First-principles data

With DFT-HSE06, we obtain for CsLiH2 (P4/mmm) a theoretical min. direct gap of 1.48 eV. Calculations on Bi2Mg2Sr (P-3m1) with DFT-r2SCAN yield a theoretical min. direct gap of 1.11 eV. Calculations on VHgAgO4 (C2) with DFT-HSE06 yield a theoretical min. direct gap of 3.22 eV. Calculations on HgRb2Se2 (Pbam) with DFT-HSE06 yield a theoretical min. direct gap of 2.71 eV.